DFT results

At the PBEsol level, AlKS2 (Ama2, #40) shows an average electron effective mass of 0.37 m_e.